Task: estimate the EV93 result for CFN (Imm2, orthorhombic) (remark: doubtful).
Answer: mh* (harmonic average over directions) 4.611 m₀